Calculated properties

Compound	Symmetry	Case	Functional	Remark	Result
hydrogen-terminated GaN(0001) surface	-	reaction InCH3(g) + H* → InH(CH3)* (insertion in a surface bond) at a surface Ga atom, H on three top atoms in four, 1.05 nm² cell	RPBE//r²SCAN+rVV10	not checked against measurements; other bonds change too	Ea,rev 1.15 eV
amorphous indium-zinc oxide (1:3 In:Zn)	-	O atom (bonded to 1 In and 3 Zn; 2.71 Å from the defect) at interstitial H (charge -1; as H on metal; nearest metals Zn at 1.6 Å, Zn at 1.7 Å, In at 2.7 Å, Zn at 2.7 Å and In at 2.8 Å)	r2SCAN	not checked against measurements; a learned potential made the glass; usually not the lowest form at this charge; without the cell's charged background, about 0.2 eV higher per unit of positive charge; with the core hole its sign may differ	O 1s binding energy shift without final-state effects, relative to the O average in the defect-free film 0.14 eV; initial-state O 1s core-level binding energy shift relative to the same atom in the defect-free structure -0.04 eV
low-cristobalite SiO2(101) (single-silanol coverage: 4.9 nm⁻²)	-	band of the antisymmetric C-H stretch of CH2 bonded to C and Si (mixed with the antisymmetric C-H stretch of CH2 bonded to two C; one mode per cell) at the reacting site after the step O-H* + Si(nPr)Cl3 → O-Si(nPr)Cl2* + HCl, 1.6 nm² cell	r²SCAN+rVV10	the product may have lower forms	mean length of the bonds involved in the stretch 1.098 angstrom; Cartesian IFC between the bonded atoms in the bond direction 28.9 eV/Å²; relative contribution of the named vibration to the band 53 %
otherwise hydrogen-terminated silicon (001)-(2×1) with one germanium atom in the nearest equivalent top site not bonded to the reaction site	-	reaction Cl* + H* → HCl(g) (recombinative desorption) at the two atoms of one dimer (Si-Cl and Si-H), 2.36 nm² cell	rev-vdW-DF2//r²SCAN+rVV10	not checked against measurements	energy of reaction to the separated products 2.82 eV
bare Mo(110)	-	reaction Mo(PhEt)2 → C16H19Mo* + H* (by C-H scission; Mo(PhEt)2 = bis(ethylbenzene)molybdenum) at a full inhibitor layer of trimethoxy(propyl)silane (bound by Si(nPr)(OMe)3 → SiC5H13O2* + CH2O* + ½ H2; 2.0 per nm²), less one molecule per cell,, 1.54 nm² cell	r²SCAN+rVV10	not checked against measurements	E(adsorbed products) − E(separated reactants) -2.58 eV
the gas-phase reaction TeH(hmds) → Te + SiMe3(NHSiMe3)	-	hmds: bis(trimethylsilyl)amido	transition-state theory on ωB97M-V//PBE0-D3(BJ)	not checked against measurements; the products need a change of spin	log10 of the high-pressure-limit unimolecular rate constant k∞ in s⁻¹ at 200 °C -3.3; log10 of the high-pressure-limit unimolecular rate constant k∞ in s⁻¹ at 300 °C -0.4; log10 of the high-pressure-limit unimolecular rate constant k∞ in s⁻¹ at 400 °C 1.6
charge-compensated Sc-doped tetragonal Hf0.5Zr0.5O2 (P42/nmc) with Sc on 6.25% of cation sites and vacancies on 1.56% of O sites	-	clamped to the polar phase's (111) plane at -3% biaxial strain, in its own lowest orientation, one quasi-random Hf15Zr15Sc2O63 cell	HSE06 on r²SCAN+rVV10 geometries	not checked against measurements; the tetragonal cell is distorted, and is tetragonal only on average	theoretical band gap Eg (counting any defect levels) 5.13 eV
Sc,Ta co-doped antipolar orthorhombic Pbca HfO2 with 3.12% Sc and 3.12% Ta on the cation sites	-	stress-free, one quasi-random Hf30ScTaO64 cell	r²SCAN+rVV10	-	effective coordination number of oxygen 3.4; average bond length lav of O 2.128 angstrom
monoclinic HfO2	-	C_O–Zr_Hf complex, charge +4, at a 3-fold site of O, C1 symmetry, local vibrational mode: the 3rd highest of 3	HSE06 at r²SCAN's lattice	its lab check passed, but had no case like this; may lie within the host's longitudinal optical band	harmonic vibrational frequency 871 1/cm
OH-terminated amorphous Ta2O5 (4.7 OH nm⁻²)	-	reaction Ru(tmm)(CO)3 → Ru(tmm)(CO)2* + CO (Ru(tmm)(CO)3 = tricarbonyl(trimethylenemethane)ruthenium) at a full inhibitor layer of acetylacetone (enol) (bound by Hacac + OH* → C5H7O2* + H2O; 3.1 per nm²), 1.27 nm² cell	r²SCAN+rVV10	not checked against measurements; one patch of a glass that a learned potential made; the slab has a lower form	E(adsorbed products) − E(separated reactants) 0.79 eV; reaction energy including product desorption, relative to the separated reactants 0.87 eV
In-Ga-Zn oxide (amorphous, 2:1:1 metal atomic ratio)	-	O atom (bonded to 4 In at 2.11 to 2.32 Å), defect-free, quenched sample 4	r2SCAN	such values missed their lab check; a learned potential made the glass	NQCC C_Q for ¹⁷O 3.95 MHz; quadrupolar asymmetry parameter ηQ 0.28
chlorine atom adsorbed on the clean (110) facet of GaAs	-	coverage 0.74 per nm²	HSE06-D3//r²SCAN+rVV10	the same calculation in r2SCAN+rVV10 missed its lab check	adsorption energy E_ads (negative = exothermic) -2.66 eV; energy of adsorption from half an isolated Cl2 molecule -1.34 eV
MgO	-	B_Mg–F_O complex, in its lowest form at each charge	HSE06	not checked against measurements	relaxation volume ΔV_rel of the 0 charge state 10.4 Å³; min. slope of formation energy vs. (001) biaxial tensile strain across orientational variants of the defect, charge 0 -198 meV/%; (dE_f/dε_∥)_max over orientations, (001) biaxial strain, tension positive, q = 0 -46 meV/%; dE_f/dε for uniaxial stress ∥ [110] (ε > 0 in tension, q = 0, min. over orientations) -131 meV/%; dE_f/dε for uniaxial stress ∥ [110] (ε > 0 in tension, q = 0, max. over orientations) 71 meV/%
a regular O atom near the interface of amorphous HfO2 on amorphous In2O3	-	1.3 Å into the amorphous In2O3 from interface 1, total charge +1, reaction: O-H → H on another O, sought towards the channel's middle	HISS + transition-state theory with a kT/h prefactor	one path at one site in one model; not checked against measurements	log10(k_rev/s⁻¹) with zero-point energy correction at 125 °C 7.3; log10(k_rev/s⁻¹) with zero-point energy correction at 400 °C 9.8
gaseous Mo(CO)(NH3)	-	name: ammine(carbonyl)molybdenum	ωB97M-V without VV10//ωB97X-D3(BJ)	-	molecular dipole moment 8.12 D
Sc- and F-doped o-ZrO2 (Pca2₁), Sc on 12.5% of cation sites and F on 6.25% of anion sites	-	stress-free, one quasi-random Zr28Sc4O60F4 cell	LDA	not checked against measurements	theoretical band gap Eg (counting any defect levels) 3.94 eV
KIn4	I4/mmm, #139	r2SCAN structure	r²SCAN with spin–orbit coupling + Boltzmann transport with a constant relaxation time	the same calculation in r2SCAN missed its lab check on Hall coefficients for a constant mean free path; the mean Hall coefficient's sign depends on the scattering that is assumed; so anisotropic that a polycrystal's value can lie far from the mean	low-field ordinary Hall constant at 295 K for a field applied along the a direction (positive if hole-like) -0.536 ×10⁻¹⁰ m³/C; ordinary Hall resistivity per unit field ρH/B at 295 K for weak B along c (negative for electron-like conduction) 0.965 ×10⁻¹⁰ m³/C; low-field ordinary Hall constant at 295 K, averaged over field directions (positive if hole-like) -0.036 ×10⁻¹⁰ m³/C
fluorinated monoclinic-phase ZrO2(-111) in a rearranged configuration carrying F, with O atoms replaced at an areal density of 0.8 nm⁻², each by 2 F	-	reaction O(surface) + F2(g) → 2 F(surface) + 1/2 O2(g), 1.33 nm² cell	r²SCAN+rVV10	not checked against measurements; a rebuilt layer, which a real surface needn't reach	average reaction energy from zero to this coverage -4.46 eV
isolated neutral Zn–La atom pair	-	lowest electronic state found, relative to the separate atoms	scalar-relativistic PBE0	not checked against measurements	E_int at R = 2.2 Å 1.358 eV; E_int at R = 2.4 Å 0.269 eV; E_int at R = 2.6 Å -0.238 eV
Si–Sn bond oxidation in SiH2(OH)-SnH3 (SiGeSn cluster model) by aqueous H2O2	-	3 further explicit waters, etchant at 1 mol/L, multistep oxidation	ωB97M-V/C-PCM//B3LYP-D4	this method missed its lab check; the change with temperature is unreliable; a lower path may exist	decadic logarithm of the Eyring–Polanyi rate per bond in s⁻¹ at 80 °C with etchant at 1 mol dm⁻³ -1.1
amorphous Ga-Zn oxide (Ga:Zn = 1:5)	-	Zn atom (bonded to 4 O; 3.70 Å from the defect) at an O vacancy (charge +2; the missing O was bonded to 4 Zn; nearest metals Zn at 2.4 Å, Zn at 2.5 Å, Zn at 2.5 Å, Zn at 2.7 Å and Zn at 3.6 Å)	r2SCAN	not checked against measurements; a learned potential made the glass; without the cell's charged background, about 0.2 eV higher per unit of positive charge; with the core hole its sign may differ	Zn 1s binding energy shift without final-state effects, relative to the Zn average in the defect-free film 0.30 eV; initial-state Zn 1s core-level binding energy shift relative to the same atom in the defect-free structure 0.34 eV
isolated neutral Cu–Zr atom pair	-	lowest electronic state found, spin-unrestricted	scalar-relativistic r²SCAN	-	difference between the numbers of majority- and minority-spin electrons at 2 Å 3; difference between the numbers of majority- and minority-spin electrons at 2.2 Å 3
cleavage of the Si-O bond in the hydrogen silsesquioxane model cluster SiH3-OSiH3 by aqueous HF	-	3 further explicit waters, etchant at 1 mol/L, associative path	PBE0-D3(BJ)/SMD//B3LYP-D4	this method missed its lab check; the change with temperature is unreliable	decadic logarithm of the Eyring–Polanyi rate per bond in s⁻¹ at 80 °C with etchant at 1 mol dm⁻³ 3.9
amorphous HfO2 film on amorphous InGa3Zn2O8	-	Ga atom (bonded to 4 O at 1.83 to 1.95 Å; 2.5 Å from the defect's centre; 5.1 Å into the amorphous InGa3Zn2O8 from the interface) at an O vacancy (charge 0; 4.1 Å into the amorphous InGa3Zn2O8 from the interface) in a stack	HSE06 ΔSCF	atoms' shifts narrowly missed their lab check; one small model of the interface; includes a wider rearrangement of the stack	ΔBE (Ga 2p, same atom, with defect minus without) 0.14 eV